Computed values

Q: What does HSE06 give for ScAgZnAl (space group F4̄3m, No. 216) (under biaxial strain of +2% in the (001) plane)?
A: The mean Fermi velocity is 8.653 10⁵ m/s, the energy relative to the unstrained cell is 2.841 meV/atom and the mean in-plane stress, positive in tension is 1.402 GPa.

Q: What does r2SCAN give for cubic ZrPt₃ (under biaxial strain of -0.75% in the (001) plane) (remark: without LO-TO splitting)?
A: The highest zone-center phonon frequency is 176 cm-1.

Q: What does r²SCAN+D3(BJ) give for H₅NCl₂ (space group Imm2, No. 44) (external pressure of 2 GPa)?
A: The calculated band gap is 6.41 eV.

Task: estimate the r2SCAN result for CdHgBe₅S₇ (space group R3m, No. 160) (remark: without LO-TO splitting).
Answer: highest zone-center phonon frequency 664 cm-1